Hf₅TaC₆, (010)-cut slab, approximately 15 Å thick, {110} in cubic notation, with boron replacing the outermost carbon / HSE / E_vac − EF 4.2 eV